Relaxed structures from a DFT study of Nb on Hf's site next to Sc on Hf's site in HfO2 (P21/c)

They can include metastable forms and reference structures, such as a clean host or a free molecule. Learned potentials proposed many of the starting structures, and made any amorphous part.

A periodic cell (Hf46NbO96Sc, charge +1, net moment 1 μB), relaxed in HSE06:
144
Lattice="-4.2463 10.3485 -5.2284 4.2463 10.3485 5.2284 11.134 -5.1742 -5.2284" pbc="T T T"
Hf 7.786 7.567 -8.93
O 6.233 6.431 -7.941
O 6.728 3.999 -7.654
O 6.668 9.103 -7.722
O 3.407 6.869 -7.059
O 8.532 1.715 -7.04
O 8.489 6.784 -7.006
Hf -0.023 7.974 -6.755
Hf 5.096 7.979 -6.77
Hf 5.123 2.821 -6.731
Hf 7.344 0.221 -6.299
Hf 2.21 5.39 -6.312
Nb 7.38 5.43 -6.333
Hf 2.212 10.565 -6.319
Hf 7.233 10.61 -6.316
O 9.05 -0.882 -6.021
O 3.921 4.287 -6.009
O 8.966 4.319 -6.047
O 8.954 9.362 -5.979
O -1.211 9.458 -6.009
O 3.93 9.472 -6.025
O 5.84 6.473 -5.402
O 10.894 -3.848 -5.339
O 5.775 1.341 -5.338
O 10.898 1.316 -5.341
O 0.644 6.502 -5.338
O 10.914 6.466 -5.331
O 0.644 11.678 -5.345
O 5.748 11.697 -5.34
O 10.875 11.656 -5.348
O 6.259 3.865 -5.111
O 1.118 9.018 -5.114
O 6.233 9.016 -5.117
O 8.056 6.022 -4.486
O 2.984 6.078 -4.451
O 8.09 11.233 -4.454
O 8.089 0.883 -4.428
O 2.96 11.229 -4.437
O -2.152 11.263 -4.427
Hf 9.794 -0.218 -4.148
Hf 4.67 4.946 -4.138
Hf 9.811 4.97 -4.142
Hf -0.44 10.137 -4.143
Hf 4.654 10.135 -4.127
Hf 9.845 10.177 -4.101
Hf 9.801 15.319 -4.143
Hf 6.9 2.38 -3.699
Hf 12.027 2.358 -3.706
Hf 1.773 7.543 -3.701
Hf 12.02 7.546 -3.726
Hf 6.894 7.554 -3.712
Hf 1.778 12.729 -3.698
Hf 6.92 12.729 -3.687
Hf 12.06 12.721 -3.702
O 8.627 8.637 -3.499
O 8.613 -1.714 -3.413
O 3.478 3.481 -3.395
O 8.614 3.481 -3.415
O -1.637 8.655 -3.396
O 3.478 8.65 -3.397
O 3.5 13.815 -3.409
O 8.654 13.817 -3.391
O -1.688 13.863 -3.306
O 5.335 6.434 -2.756
O 5.33 1.253 -2.732
O 10.44 1.27 -2.724
O 0.189 6.44 -2.721
O 10.442 6.436 -2.739
O 0.226 11.584 -2.735
O 5.348 11.602 -2.728
O 10.474 11.64 -2.721
O 5.329 16.778 -2.73
O 5.804 -1.262 -2.5
O 0.67 3.917 -2.498
O 5.8 3.917 -2.497
O 10.935 3.921 -2.502
O 0.68 9.08 -2.494
O 5.809 9.081 -2.501
O 10.913 9.112 -2.495
O 0.709 14.258 -2.517
O 5.817 14.264 -2.494
O 7.66 6.879 -1.86
O 12.798 1.616 -1.831
O 2.526 1.689 -1.83
O 7.643 1.717 -1.819
O 2.533 6.849 -1.836
O 12.763 6.88 -1.831
O 2.536 12.042 -1.822
O 7.666 12.056 -1.818
O 2.519 17.216 -1.823
Sc -0.795 13.054 -1.563
Hf -0.903 2.796 -1.535
Hf 4.234 2.796 -1.522
Hf 9.34 2.83 -1.531
Hf -0.887 7.964 -1.534
Hf 4.231 7.969 -1.522
Hf 9.367 7.968 -1.533
Hf 4.24 13.147 -1.524
Hf 1.336 0.218 -1.081
Hf 1.341 5.38 -1.082
Hf 6.455 5.396 -1.091
Hf 11.592 5.388 -1.089
Hf 1.343 10.562 -1.089
Hf 6.465 10.563 -1.088
Hf 1.327 15.708 -1.099
O 3.022 4.247 -0.752
O 8.171 4.31 -0.796
O 13.292 4.271 -0.783
O 3.034 9.437 -0.773
O 8.182 9.463 -0.818
O 3.047 14.633 -0.788
O 4.889 6.498 -0.122
O 10.02 6.514 -0.123
O 4.891 11.673 -0.113
O 0.233 3.832 0.121
O 5.364 3.845 0.109
O 10.494 3.849 0.12
O 0.184 8.998 0.103
O 5.365 9.017 0.119
O 10.491 9.021 0.114
O 0.217 14.215 0.121
O 5.366 14.193 0.12
O 0.232 19.356 0.14
O 2.089 6.066 0.782
O 7.215 6.068 0.779
O 12.34 6.057 0.789
O 2.091 11.232 0.793
O 7.215 11.234 0.784
O 2.076 16.412 0.792
Hf 3.788 4.935 1.112
Hf 8.92 4.96 1.091
Hf 3.791 10.126 1.094
Hf 8.918 10.132 1.087
Hf 3.79 15.303 1.089
Hf 6.02 7.539 1.529
Hf 11.138 7.546 1.523
Hf 6.018 12.714 1.527
O 2.584 8.642 1.841
O 7.727 8.649 1.823
O 2.595 13.821 1.819
O 4.444 6.425 2.5
O 4.448 11.603 2.503
O 4.911 9.086 2.744
Hf 3.352 7.967 3.705

A periodic cell (Hf46NbO96Sc), relaxed in HSE06:
144
Lattice="-4.2463 10.3485 -5.2284 4.2463 10.3485 5.2284 11.134 -5.1742 -5.2284" pbc="T T T"
Hf 7.786 7.562 -8.943
O 6.22 6.421 -7.942
O 6.726 3.993 -7.658
O 6.686 9.08 -7.726
O 3.408 6.874 -7.053
O 8.527 1.71 -7.043
O 8.468 6.788 -7.009
Hf -0.025 7.972 -6.754
Hf 5.107 7.984 -6.765
Hf 5.126 2.807 -6.741
Hf 7.335 0.214 -6.316
Hf 2.215 5.389 -6.313
Nb 7.373 5.432 -6.34
Hf 7.368 10.548 -6.308
Hf 2.211 10.567 -6.312
O 9.051 -0.878 -6.027
O 3.927 4.287 -6.017
O 8.961 4.321 -6.049
O -1.206 9.464 -6.019
O 3.923 9.468 -6.026
O 9.045 9.456 -6.003
O 5.835 6.461 -5.405
O 10.893 -3.841 -5.341
O 5.77 1.334 -5.339
O 10.895 1.324 -5.349
O 0.649 6.505 -5.338
O 10.894 6.486 -5.323
O 0.637 11.677 -5.344
O 5.777 11.675 -5.341
O 10.897 11.679 -5.348
O 6.26 3.854 -5.113
O 1.116 9.019 -5.11
O 6.225 8.996 -5.111
O 8.051 6.023 -4.484
O 8.087 0.878 -4.435
O 2.982 6.07 -4.444
O -2.171 11.228 -4.423
O 2.96 11.234 -4.436
O 8.091 11.229 -4.425
Hf 9.806 10.117 -4.163
Hf 9.799 -0.213 -4.145
Hf 4.675 4.943 -4.142
Hf 9.807 4.976 -4.14
Hf -0.447 10.139 -4.133
Hf 4.668 10.142 -4.143
Hf 9.799 15.317 -4.143
Hf 6.909 2.375 -3.7
Hf 12.022 2.367 -3.702
Hf 1.776 7.549 -3.701
Hf 12.015 7.549 -3.72
Hf 6.901 7.554 -3.699
Hf 1.758 12.725 -3.685
Hf 6.913 12.72 -3.697
Hf 12.042 12.707 -3.708
O 8.616 -1.71 -3.41
O 3.486 3.471 -3.405
O 8.621 3.469 -3.417
O -1.64 8.646 -3.401
O 3.485 8.649 -3.405
O 8.61 8.627 -3.407
O -1.664 13.804 -3.396
O 3.493 13.813 -3.406
O 8.653 13.811 -3.4
O 5.333 6.433 -2.757
O 5.331 1.256 -2.728
O 10.457 1.253 -2.735
O 0.192 6.44 -2.723
O 10.44 6.429 -2.728
O 0.222 11.581 -2.732
O 5.343 11.605 -2.729
O 10.468 11.626 -2.731
O 5.33 16.776 -2.727
O 5.801 -1.261 -2.496
O 0.676 3.921 -2.5
O 5.804 3.915 -2.499
O 10.933 3.923 -2.503
O 0.676 9.079 -2.491
O 5.808 9.088 -2.497
O 10.919 9.093 -2.494
O 0.698 14.273 -2.518
O 5.816 14.266 -2.498
O 2.518 1.702 -1.818
O 7.651 1.706 -1.823
O 12.767 1.71 -1.82
O 2.525 6.868 -1.827
O 7.654 6.861 -1.839
O 12.763 6.883 -1.824
O 2.531 12.052 -1.815
O 7.657 12.061 -1.81
O 2.515 17.22 -1.823
Hf -0.904 2.801 -1.536
Hf 4.233 2.799 -1.522
Hf 9.367 2.795 -1.527
Hf -0.896 7.966 -1.537
Hf 4.228 7.979 -1.523
Hf 9.358 7.975 -1.524
Sc -0.874 13.158 -1.524
Hf 4.235 13.152 -1.527
Hf 1.334 0.213 -1.082
Hf 1.338 5.387 -1.084
Hf 6.458 5.384 -1.086
Hf 11.588 5.39 -1.088
Hf 1.317 10.583 -1.091
Hf 6.463 10.566 -1.084
Hf 1.317 15.712 -1.097
O 3.039 4.28 -0.785
O 8.177 4.287 -0.794
O 13.303 4.298 -0.792
O 3.031 9.456 -0.788
O 8.17 9.462 -0.79
O 3.055 14.646 -0.794
O 4.891 6.501 -0.123
O 10.019 6.506 -0.112
O 4.892 11.679 -0.114
O 0.232 3.838 0.113
O 5.36 3.839 0.109
O 10.5 3.841 0.117
O 0.177 9.01 0.101
O 5.36 9.018 0.117
O 10.49 9.02 0.12
O 0.269 14.213 0.135
O 5.37 14.194 0.118
O 0.232 19.365 0.139
O 2.074 6.052 0.798
O 7.212 6.057 0.787
O 12.337 6.057 0.796
O 2.083 11.234 0.792
O 7.208 11.231 0.797
O 2.087 16.414 0.794
Hf 3.78 4.929 1.109
Hf 8.919 4.952 1.088
Hf 3.784 10.131 1.085
Hf 8.917 10.131 1.094
Hf 3.791 15.306 1.085
Hf 6.013 7.537 1.528
Hf 11.139 7.545 1.529
Hf 6.016 12.718 1.529
O 2.594 8.645 1.821
O 7.727 8.641 1.823
O 2.607 13.814 1.815
O 4.436 6.432 2.495
O 4.447 11.604 2.5
O 4.916 9.09 2.738
Hf 3.35 7.973 3.703

A periodic cell (Hf46NbO96Sc, charge -1, net moment 1 μB), relaxed in HSE06:
144
Lattice="-4.2463 10.3485 -5.2284 4.2463 10.3485 5.2284 11.134 -5.1742 -5.2284" pbc="T T T"
Hf 7.796 7.546 -8.92
O 6.193 6.432 -7.949
O 6.727 3.918 -7.728
O 6.676 9.095 -7.728
O 8.536 1.68 -7.06
O 3.397 6.882 -7.044
O 8.466 6.86 -7.048
Hf 5.142 2.828 -6.753
Hf -0.024 7.97 -6.756
Hf 5.119 7.97 -6.757
Hf 7.335 0.212 -6.321
Hf 2.214 5.39 -6.31
Nb 7.357 5.426 -6.309
Hf 2.214 10.565 -6.31
Hf 7.365 10.552 -6.31
O 9.045 -0.892 -6.019
O 3.921 4.292 -6.018
O 9.005 4.261 -6.02
O -1.199 9.466 -6.028
O 3.925 9.465 -6.022
O 9.051 9.479 -6.012
O 10.897 -3.845 -5.343
O 5.772 1.33 -5.346
O 10.893 1.327 -5.346
O 0.644 6.506 -5.342
O 5.775 6.497 -5.339
O 10.901 6.485 -5.322
O 0.64 11.679 -5.347
O 5.772 11.678 -5.341
O 10.895 11.686 -5.346
O 6.244 3.838 -5.106
O 1.117 9.017 -5.109
O 6.238 9.013 -5.112
O 8.059 6.038 -4.453
O 8.089 0.882 -4.439
O 2.963 6.057 -4.432
O -2.163 11.223 -4.437
O 2.959 11.231 -4.433
O 8.089 11.235 -4.426
Hf 9.801 4.968 -4.158
Hf 9.804 10.116 -4.162
Hf 9.801 -0.218 -4.141
Hf 4.682 4.956 -4.148
Hf -0.448 10.133 -4.133
Hf 4.669 10.14 -4.145
Hf 9.814 15.314 -4.132
Hf 6.907 2.374 -3.704
Hf 12.024 2.371 -3.703
Hf 1.772 7.546 -3.696
Hf 6.894 7.55 -3.702
Hf 12.013 7.547 -3.72
Hf 1.752 12.726 -3.684
Hf 6.912 12.721 -3.695
Hf 12.029 12.716 -3.705
O 8.608 -1.704 -3.404
O 3.488 3.468 -3.409
O 8.615 3.471 -3.404
O -1.633 8.635 -3.411
O 3.488 8.643 -3.407
O 8.61 8.633 -3.407
O -1.655 13.815 -3.421
O 3.493 13.81 -3.41
O 8.625 13.829 -3.4
O 5.332 1.257 -2.731
O 10.456 1.259 -2.736
O 0.204 6.423 -2.728
O 5.326 6.432 -2.729
O 10.444 6.43 -2.727
O 0.225 11.575 -2.737
O 5.34 11.606 -2.729
O 10.46 11.606 -2.732
O 5.327 16.777 -2.729
O 5.798 -1.258 -2.495
O 0.679 3.912 -2.496
O 5.806 3.918 -2.499
O 10.933 3.923 -2.501
O 0.677 9.076 -2.49
O 5.805 9.094 -2.497
O 10.924 9.084 -2.491
O 0.701 14.273 -2.522
O 5.809 14.268 -2.496
O 2.521 1.706 -1.82
O 7.651 1.704 -1.82
O 12.767 1.718 -1.818
O 2.521 6.878 -1.817
O 7.647 6.872 -1.826
O 12.77 6.876 -1.826
O 2.531 12.052 -1.817
O 7.66 12.064 -1.813
O 2.514 17.22 -1.824
Hf -0.899 2.8 -1.529
Hf 4.234 2.804 -1.527
Hf 9.366 2.8 -1.528
Hf -0.905 7.974 -1.528
Hf 4.23 7.98 -1.522
Hf 9.359 7.972 -1.527
Sc -0.915 13.14 -1.536
Hf 4.233 13.152 -1.529
Hf 1.335 0.214 -1.086
Hf 1.334 5.386 -1.083
Hf 6.456 5.387 -1.085
Hf 11.591 5.39 -1.087
Hf 1.314 10.581 -1.089
Hf 6.47 10.571 -1.089
Hf 1.311 15.708 -1.092
O 3.047 4.293 -0.796
O 8.174 4.29 -0.793
O 13.302 4.295 -0.789
O 3.039 9.465 -0.793
O 8.174 9.466 -0.794
O 3.053 14.643 -0.799
O 4.892 6.507 -0.114
O 10.018 6.503 -0.113
O 4.897 11.681 -0.117
O 0.229 3.845 0.113
O 5.362 3.841 0.107
O 10.495 3.842 0.117
O 0.219 9.012 0.111
O 5.365 9.02 0.115
O 10.488 9.015 0.121
O 0.267 14.215 0.141
O 5.365 14.193 0.118
O 0.239 19.368 0.112
O 2.076 6.056 0.798
O 7.209 6.054 0.792
O 12.337 6.058 0.797
O 2.093 11.241 0.789
O 7.209 11.228 0.798
O 2.088 16.407 0.787
Hf 3.785 4.934 1.108
Hf 8.918 4.952 1.088
Hf 3.789 10.134 1.081
Hf 8.921 10.132 1.09
Hf 3.784 15.307 1.086
Hf 6.013 7.538 1.529
Hf 11.146 7.543 1.531
Hf 6.02 12.722 1.529
O 2.601 8.649 1.82
O 7.731 8.638 1.816
O 2.608 13.814 1.82
O 4.435 6.433 2.499
O 4.451 11.603 2.498
O 4.923 9.09 2.728
Hf 3.353 7.977 3.702

A periodic cell (Hf46NbO96Sc, charge +1, net moment 1 μB), relaxed in DD-r2SCAN (22% exact exchange):
144
Lattice="-4.2408 10.328 -5.2028 4.2408 10.328 5.2028 11.0645 -5.164 -5.2028" pbc="T T T"
Hf 7.725 7.557 -8.887
O 6.176 6.415 -7.895
O 6.622 9.09 -7.69
O 6.681 3.99 -7.628
O 8.454 1.734 -6.986
O 8.414 6.803 -6.951
O 3.356 6.88 -7.004
Hf 5.081 2.814 -6.699
Hf -0.039 7.955 -6.722
Hf 5.055 7.962 -6.736
Hf 7.29 0.218 -6.268
Hf 2.18 5.378 -6.281
Nb 7.323 5.418 -6.302
Hf 2.183 10.543 -6.289
Hf 7.168 10.593 -6.287
O 9.005 -0.858 -6.01
O 3.903 4.303 -6
O 8.922 4.333 -6.036
O 8.909 9.372 -5.975
O -1.207 9.461 -6
O 3.913 9.478 -6.016
O 5.786 6.466 -5.367
O 10.82 -3.837 -5.308
O 5.725 1.345 -5.306
O 10.822 1.318 -5.31
O 0.619 6.493 -5.307
O 10.841 6.456 -5.301
O 10.798 11.634 -5.317
O 0.62 11.658 -5.316
O 5.695 11.68 -5.308
O 6.226 3.861 -5.095
O 1.107 8.999 -5.096
O 6.2 9 -5.097
O 8.022 0.861 -4.387
O 2.941 6.045 -4.41
O 7.993 5.995 -4.446
O -2.169 11.217 -4.388
O 2.92 11.186 -4.397
O 8.023 11.194 -4.416
Hf 9.738 -0.214 -4.129
Hf 4.639 4.943 -4.119
Hf 9.755 4.966 -4.122
Hf -0.448 10.12 -4.124
Hf 4.622 10.12 -4.106
Hf 9.783 10.159 -4.074
Hf 9.744 15.292 -4.124
Hf 6.855 2.381 -3.682
Hf 11.957 2.358 -3.69
Hf 1.752 7.533 -3.684
Hf 6.852 7.545 -3.692
Hf 11.949 7.537 -3.708
Hf 1.759 12.708 -3.683
Hf 6.874 12.71 -3.669
Hf 11.986 12.701 -3.684
O 8.591 8.602 -3.491
O 8.579 -1.732 -3.416
O 3.47 3.453 -3.402
O 8.577 3.456 -3.418
O -1.624 8.618 -3.399
O 3.469 8.613 -3.402
O 3.489 13.769 -3.412
O 8.616 13.771 -3.392
O -1.669 13.813 -3.323
O 5.291 1.25 -2.714
O 10.373 1.268 -2.706
O 0.175 6.425 -2.703
O 5.295 6.422 -2.736
O 10.378 6.421 -2.72
O 0.215 11.558 -2.72
O 5.308 11.579 -2.71
O 10.408 11.613 -2.701
O 5.29 16.744 -2.711
O 5.777 -1.255 -2.493
O 0.667 3.912 -2.493
O 5.774 3.914 -2.494
O 10.882 3.915 -2.495
O 0.677 9.065 -2.487
O 5.78 9.068 -2.494
O 10.863 9.095 -2.486
O 0.706 14.234 -2.509
O 5.789 14.24 -2.488
O 12.72 1.627 -1.809
O 2.494 1.708 -1.803
O 7.586 1.737 -1.793
O 2.501 6.861 -1.81
O 7.604 6.885 -1.832
O 12.682 6.887 -1.804
O 2.505 12.04 -1.796
O 7.61 12.054 -1.791
O 2.487 17.204 -1.795
Sc -0.793 13.025 -1.559
Hf -0.9 2.788 -1.528
Hf 4.212 2.789 -1.518
Hf 9.29 2.826 -1.524
Hf -0.885 7.946 -1.526
Hf 4.209 7.951 -1.516
Hf 9.319 7.953 -1.525
Hf 4.216 13.12 -1.517
Hf 1.326 0.215 -1.077
Hf 1.33 5.369 -1.08
Hf 6.419 5.383 -1.086
Hf 11.531 5.375 -1.084
Hf 1.333 10.539 -1.085
Hf 6.429 10.54 -1.082
Hf 1.316 15.676 -1.093
O 3.025 4.266 -0.776
O 8.145 4.325 -0.811
O 13.238 4.281 -0.797
O 3.034 9.441 -0.789
O 8.154 9.467 -0.83
O 3.044 14.626 -0.802
O 4.86 6.489 -0.116
O 9.965 6.504 -0.116
O 4.861 11.654 -0.107
O 0.24 3.824 0.114
O 5.347 3.836 0.101
O 10.45 3.841 0.113
O 0.192 8.981 0.096
O 5.348 8.998 0.113
O 10.448 9.003 0.109
O 0.218 14.186 0.116
O 5.347 14.164 0.113
O 0.239 19.316 0.131
O 2.068 6.037 0.792
O 7.168 6.037 0.794
O 12.269 6.026 0.804
O 2.069 11.191 0.807
O 7.168 11.192 0.798
O 2.054 16.36 0.808
Hf 3.776 4.93 1.101
Hf 8.882 4.956 1.086
Hf 3.778 10.111 1.088
Hf 8.88 10.117 1.082
Hf 3.777 15.277 1.083
Hf 5.993 7.529 1.522
Hf 11.088 7.536 1.516
Hf 5.993 12.694 1.519
O 2.591 8.608 1.814
O 7.71 8.612 1.796
O 2.602 13.774 1.792
O 4.424 6.411 2.492
O 4.428 11.579 2.495
O 4.903 9.071 2.724
Hf 3.349 7.948 3.686

A periodic cell (Hf46NbO96Sc), relaxed in DD-r2SCAN (22% exact exchange):
144
Lattice="-4.2408 10.328 -5.2028 4.2408 10.328 5.2028 11.0645 -5.164 -5.2028" pbc="T T T"
Hf 7.723 7.55 -8.899
O 6.16 6.405 -7.896
O 6.638 9.065 -7.693
O 6.678 3.984 -7.631
O 8.45 1.729 -6.99
O 8.396 6.796 -6.961
O 3.356 6.882 -7
Hf 5.082 2.799 -6.71
Hf -0.042 7.954 -6.72
Hf 5.064 7.967 -6.731
Hf 7.28 0.211 -6.286
Hf 2.184 5.376 -6.283
Nb 7.316 5.418 -6.308
Hf 2.18 10.544 -6.282
Hf 7.312 10.525 -6.278
O 9.004 -0.855 -6.016
O 3.907 4.301 -6.007
O 8.915 4.33 -6.036
O -1.202 9.467 -6.008
O 3.902 9.471 -6.015
O 8.997 9.458 -5.993
O 5.782 6.453 -5.37
O 10.818 -3.83 -5.309
O 5.721 1.336 -5.308
O 10.82 1.325 -5.318
O 0.625 6.495 -5.307
O 10.82 6.475 -5.292
O 0.613 11.658 -5.313
O 5.727 11.656 -5.31
O 10.823 11.659 -5.316
O 6.225 3.849 -5.097
O 1.103 9.001 -5.09
O 6.188 8.979 -5.092
O 8.02 0.857 -4.395
O 2.94 6.038 -4.404
O 7.988 5.996 -4.445
O -2.187 11.187 -4.386
O 2.92 11.193 -4.398
O 8.023 11.187 -4.386
Hf 9.741 -0.208 -4.124
Hf 4.643 4.939 -4.122
Hf 9.75 4.97 -4.119
Hf -0.455 10.123 -4.113
Hf 4.636 10.127 -4.122
Hf 9.748 10.101 -4.142
Hf 9.742 15.291 -4.124
Hf 6.864 2.375 -3.683
Hf 11.952 2.367 -3.685
Hf 1.756 7.539 -3.683
Hf 6.856 7.544 -3.681
Hf 11.945 7.538 -3.702
Hf 1.737 12.704 -3.668
Hf 6.868 12.699 -3.68
Hf 11.97 12.687 -3.69
O 8.58 -1.727 -3.412
O 3.474 3.444 -3.408
O 8.584 3.444 -3.419
O -1.628 8.611 -3.402
O 3.473 8.612 -3.407
O 8.573 8.592 -3.408
O -1.65 13.76 -3.401
O 3.48 13.767 -3.407
O 8.614 13.764 -3.403
O 10.392 1.249 -2.717
O 5.292 1.253 -2.71
O 0.177 6.425 -2.705
O 5.293 6.42 -2.737
O 10.376 6.415 -2.708
O 0.207 11.558 -2.714
O 5.303 11.581 -2.71
O 10.402 11.599 -2.713
O 5.29 16.742 -2.708
O 5.773 -1.255 -2.488
O 0.673 3.916 -2.493
O 5.776 3.911 -2.494
O 10.879 3.918 -2.496
O 0.672 9.065 -2.484
O 5.78 9.074 -2.49
O 10.866 9.077 -2.486
O 0.695 14.249 -2.511
O 5.787 14.241 -2.492
O 2.487 1.721 -1.792
O 7.595 1.724 -1.797
O 12.686 1.728 -1.792
O 2.493 6.877 -1.8
O 7.598 6.868 -1.812
O 12.682 6.891 -1.796
O 2.499 12.049 -1.789
O 7.601 12.058 -1.784
O 2.484 17.207 -1.797
Hf -0.901 2.793 -1.528
Hf 4.21 2.792 -1.516
Hf 9.319 2.788 -1.52
Hf -0.894 7.948 -1.529
Hf 4.206 7.961 -1.516
Hf 9.31 7.958 -1.516
Sc -0.872 13.127 -1.517
Hf 4.212 13.124 -1.52
Hf 1.323 0.211 -1.078
Hf 1.327 5.374 -1.08
Hf 6.422 5.371 -1.081
Hf 11.527 5.377 -1.083
Hf 6.427 10.543 -1.08
Hf 1.306 10.56 -1.085
Hf 1.307 15.679 -1.091
O 3.038 4.295 -0.801
O 8.149 4.3 -0.808
O 13.25 4.311 -0.807
O 3.029 9.459 -0.803
O 8.143 9.465 -0.805
O 3.052 14.638 -0.808
O 4.861 6.491 -0.117
O 9.964 6.496 -0.106
O 4.861 11.659 -0.109
O 0.238 3.83 0.107
O 5.342 3.83 0.102
O 10.456 3.833 0.111
O 0.185 8.993 0.096
O 5.342 8.999 0.111
O 10.446 9.002 0.114
O 0.274 14.182 0.129
O 5.351 14.164 0.112
O 0.238 19.326 0.131
O 2.053 6.022 0.811
O 7.165 6.027 0.801
O 12.264 6.025 0.81
O 2.061 11.192 0.807
O 7.162 11.19 0.811
O 2.066 16.363 0.808
Hf 3.769 4.926 1.103
Hf 8.88 4.946 1.082
Hf 3.772 10.115 1.08
Hf 8.879 10.116 1.089
Hf 3.777 15.28 1.08
Hf 5.988 7.527 1.52
Hf 11.089 7.535 1.521
Hf 5.99 12.697 1.521
O 2.602 8.609 1.794
O 7.71 8.605 1.796
O 2.614 13.768 1.788
O 4.416 6.419 2.488
O 4.427 11.58 2.493
O 4.908 9.075 2.718
Hf 3.347 7.955 3.685

A periodic cell (Hf46NbO96Sc, charge -1, net moment 1 μB), relaxed in DD-r2SCAN (22% exact exchange):
144
Lattice="-4.2408 10.328 -5.2028 4.2408 10.328 5.2028 11.0645 -5.164 -5.2028" pbc="T T T"
Hf 7.731 7.536 -8.877
O 6.132 6.419 -7.907
O 6.676 3.913 -7.696
O 6.627 9.08 -7.696
O 8.46 1.697 -7.009
O 3.345 6.89 -6.992
O 8.391 6.87 -6.998
Hf 5.097 2.818 -6.72
Hf -0.042 7.953 -6.722
Hf 5.075 7.954 -6.724
Hf 7.279 0.209 -6.291
Hf 2.183 5.377 -6.28
Nb 7.301 5.414 -6.277
Hf 2.183 10.542 -6.28
Hf 7.308 10.529 -6.28
O 8.997 -0.869 -6.007
O 3.899 4.304 -6.006
O 8.956 4.266 -6.003
O -1.197 9.469 -6.017
O 3.902 9.468 -6.01
O 9.004 9.482 -6.002
O 10.822 -3.834 -5.313
O 5.722 1.33 -5.315
O 10.818 1.327 -5.315
O 0.619 6.496 -5.311
O 5.723 6.49 -5.307
O 10.826 6.474 -5.292
O 0.614 11.659 -5.316
O 5.721 11.659 -5.309
O 10.82 11.665 -5.314
O 6.204 3.83 -5.086
O 1.103 8.998 -5.089
O 6.199 8.995 -5.092
O 8.022 0.862 -4.399
O 2.921 6.025 -4.392
O 7.996 6.011 -4.41
O -2.181 11.181 -4.399
O 2.917 11.19 -4.393
O 8.022 11.193 -4.386
Hf 9.742 -0.213 -4.12
Hf 4.648 4.951 -4.127
Hf 9.743 4.961 -4.135
Hf -0.457 10.118 -4.113
Hf 4.636 10.124 -4.124
Hf 9.745 10.1 -4.142
Hf 9.755 15.288 -4.111
Hf 6.861 2.373 -3.686
Hf 11.953 2.37 -3.685
Hf 1.751 7.535 -3.679
Hf 6.848 7.54 -3.683
Hf 11.942 7.536 -3.702
Hf 1.731 12.705 -3.666
Hf 6.865 12.7 -3.678
Hf 11.957 12.695 -3.688
O 8.569 -1.719 -3.405
O 3.475 3.442 -3.41
O 8.576 3.445 -3.403
O -1.622 8.6 -3.411
O 3.475 8.606 -3.409
O 8.571 8.598 -3.407
O -1.64 13.768 -3.426
O 3.48 13.763 -3.411
O 8.586 13.781 -3.402
O 5.291 1.253 -2.713
O 10.39 1.256 -2.717
O 0.189 6.409 -2.71
O 5.286 6.418 -2.71
O 10.378 6.416 -2.707
O 0.209 11.552 -2.718
O 5.299 11.582 -2.71
O 10.394 11.581 -2.714
O 5.287 16.742 -2.71
O 5.769 -1.252 -2.488
O 0.674 3.908 -2.489
O 5.776 3.913 -2.492
O 10.878 3.918 -2.494
O 0.673 9.062 -2.483
O 5.776 9.079 -2.49
O 10.869 9.069 -2.484
O 0.698 14.249 -2.514
O 5.779 14.243 -2.49
O 2.489 1.724 -1.793
O 7.593 1.721 -1.793
O 12.684 1.737 -1.791
O 2.489 6.886 -1.79
O 7.59 6.88 -1.798
O 12.688 6.883 -1.798
O 2.499 12.049 -1.79
O 7.602 12.06 -1.786
O 2.482 17.207 -1.797
Hf -0.898 2.792 -1.521
Hf 4.21 2.797 -1.519
Hf 9.317 2.792 -1.52
Hf -0.902 7.955 -1.52
Hf 4.206 7.962 -1.515
Hf 9.31 7.954 -1.519
Sc -0.911 13.112 -1.528
Hf 4.209 13.123 -1.521
Hf 1.323 0.212 -1.082
Hf 1.323 5.373 -1.078
Hf 6.419 5.374 -1.079
Hf 11.529 5.377 -1.082
Hf 6.433 10.548 -1.083
Hf 1.303 10.557 -1.084
Hf 1.301 15.676 -1.088
O 3.045 4.307 -0.811
O 8.146 4.303 -0.806
O 13.249 4.308 -0.803
O 3.037 9.468 -0.807
O 8.145 9.468 -0.807
O 3.05 14.636 -0.813
O 4.861 6.497 -0.108
O 9.961 6.493 -0.107
O 4.865 11.661 -0.111
O 0.235 3.837 0.107
O 5.343 3.832 0.101
O 10.45 3.834 0.112
O 0.226 8.993 0.106
O 5.346 9 0.109
O 10.443 8.996 0.115
O 0.272 14.184 0.134
O 5.346 14.164 0.112
O 0.245 19.329 0.106
O 2.054 6.025 0.812
O 7.161 6.022 0.807
O 12.264 6.026 0.811
O 2.07 11.199 0.804
O 7.161 11.187 0.812
O 2.066 16.356 0.8
Hf 3.772 4.929 1.103
Hf 8.879 4.947 1.083
Hf 3.775 10.118 1.076
Hf 8.882 10.116 1.085
Hf 3.771 15.28 1.081
Hf 5.987 7.528 1.522
Hf 11.094 7.533 1.523
Hf 5.993 12.701 1.521
O 2.608 8.612 1.793
O 7.713 8.602 1.79
O 2.614 13.767 1.793
O 4.415 6.42 2.493
O 4.43 11.579 2.491
O 4.914 9.076 2.709
Hf 3.348 7.959 3.684
